Simulation summary

DFT-HSE06 predicts that an Al7 Ta6(10-11) slab (R-3m) (4.4 Å thick) (remark: doubtful: it includes the strain energy of another functional's geometry) has a specific surface energy of 2.2 J m⁻². DFT-PBEsol predicts that an Ir1 Ru5 Ti6(001) slab (Immm) (6.5 Å thick) has a specific surface energy of 2.8 J m⁻². MACE-MPA-0+D3(BJ) (machine-learned potential) predicts that a Bi1 O4 Sc1(001) slab (P2/c) (10.6 Å thick) has a specific surface energy of 1.3 J m⁻². DFT-r2SCAN gives the (001) surface of CoGa2Al6 (Immm) (6.2 Å film) a specific surface energy of 1.0 J m⁻². DFT-HSE06 gives an In2 Sc3 Te6(010) slab (C2/m) (12.3 Å thick) (remark: doubtful: it includes the strain energy of another functional's geometry) a specific surface energy of 0.6 J m⁻². BEEF-vdW predicts that an ordered Mg0.25Zn0.75Se0.25Te0.75(010) slab (Cm) (4.3 Å thick) (remark: doubtful: it includes the strain energy of another functional's geometry) has a specific surface energy of 0.2 J m⁻². DFT-HSE06 gives a Hg1 S3 Sn2(001) slab (I4/mmm) (17.7 Å thick) (remark: doubtful: it includes the strain energy of another functional's geometry) a specific surface energy of 0.1 J m⁻². DFT-r2SCAN predicts that a Ce1 Ru1 Sn1(010) slab (C2/m) (7.1 Å thick) has a specific surface energy of 1.2 J m⁻². r²SCAN+SOC predicts that an ordered Sn0.2Ge0.8Se0.4Te0.6(11-20) slab (R3m) (4.1 Å thick) (remark: doubtful: it includes the strain energy of another functional's geometry) has a specific surface energy of 0.2 J m⁻². DFT-HSE06 gives a Ca4 Ir1(001) slab (I41/amd) (6.1 Å thick) (remark: doubtful: it includes the strain energy of another functional's geometry) a specific surface energy of 0.5 J m⁻². DFT-HSE06 gives a Hf1 Pd4 Zn5(101) slab (P4/mmm) (9.1 Å thick) (remark: doubtful: it includes the strain energy of another functional's geometry) a specific surface energy of 1.6 J m⁻². DFT (LDA) gives a Bi1 Ca1 I1 O2(110) slab (Cmcm) (5.2 Å thick) (remark: doubtful: it includes the strain energy of another functional's geometry) a specific surface energy of 0.8 J m⁻². DFT-PBEsol predicts that a C7 Nb10(110) slab (C2/m) (9.7 Å thick) has a specific surface energy of 3.9 J m⁻². r²SCAN+rVV10 predicts that a Co2 Ti2 Y1(100) slab (I4/mmm) (12.3 Å thick) has a specific surface energy of 2.2 J m⁻². PET-MAD-S 1.6 (machine-learned potential) predicts that the (100) surface of Mg2HgZn2Se5 (I-4m2) (8.3 Å film) has a specific surface energy of 0.4 J m⁻². vdW-DF-C09 predicts that an Ag4 Mg1 Pd5(110) slab (P4/mmm) (6.7 Å thick) (remark: doubtful: it includes the strain energy of another functional's geometry) has a specific surface energy of 1.6 J m⁻².